{"formula": "reaction HI* → H* + I* on Ru(0001) precovered with 1.3 PhEt per nm²", "case": "1.59 nm² cell, PhEt: ethylbenzene", "xc": "RPBE//rev-vdW-DF2", "remark": "the clean surface's value is doubtful; the clean surface's cell may differ in width", "transition-state energy relative to that on the clean surface, both referenced to the gas phase [eV]": 0.36}
{"formula": "reaction Mo(CH2CHCH2)Cp(CO)2* → Mo(cyclo[CCHCHCHCH])(CH2CHCH2)(CO)2* + H* on Mo(321) precovered with 10.8 O per nm²", "case": "slab cell with a surface area of 1.67 nm²", "xc": "optB88-vdW//rev-vdW-DF2", "remark": "the same calculation in rev-vdW-DF2 missed its lab check on clean surfaces' barriers; the barrier may be far too high, as the path may not begin at the reactant's lowest pose; the clean surface was searched harder than the layer; it binds differently on the clean surface", "transition-state energy relative to that on the clean surface, both referenced to the gas phase [eV]": 4.20}